Compound & Space group & Functional & Surface energy per unit area [J/m²] \\
\hline
HfTi₃As₂(110) surface & I4mm & r2SCAN meta-GGA & 1.76 \\
Ca₃Pd₆Bi₅(123) surface & Immm & r2SCAN meta-GGA & 0.65 \\